Computed values

Q: What does MACE-MPA-0 (machine-learned potential) give for a neutral Mg-on-Se antisite in kieserite-type MgH2SeO5 [C2/c] (36-atom cell, from the pure elements)?
A: The formation energy is 4.47 eV.

Q: What does DFT (PBEsol) give for a neutral aluminum monovacancy (site 3 of 5) in Al₅P₃As₂ [R3m] (30-atom supercell, elemental reference states)?
A: The formation energy is 4.02 eV.